Simulation summary

crystal & system & theory & remark & harmonic frequency ω [1/cm] \\
\hline
α-cristobalite SiO2(101) with a single-silanol density of 4.9 nm⁻² & band of the Si-O stretch of OH bonded to Si (one mode per cell) at the reacting site after the step O-HfCl3* + MeOH → O-HfCl2(OMe)* + HCl (earlier: HfCl4 binds at O-H and loses Cl as HCl), simulation cell of 1.6 nm² & rev-vdW-DF2 & such values missed their lab check in r2SCAN+rVV10; the product may have lower forms & 924 \\